| Formula | System | Method | Remark | Shortest adsorbate–surface C–Co distance (C of the adsorbate, Co of the surface) [Å] | Ru height of the precursor above the pristine layer's top heavy atom [Å] | Bader net charge of the adsorbate [e] |
|---|---|---|---|---|---|---|
| bare Co(0001) | bis(ethylcyclopentadienyl)ruthenium adsorbed on a full inhibitor layer of trimethoxy(propyl)silane (bound by Si(nPr)(OMe)3 → SiC6H15O3* + ½ H2; 1.4 per nm²), 1.47 nm² cell | r2SCAN+rVV10 | the inhibitors move aside, over an unknown barrier | 2.91 | 0.0 | -0.04 |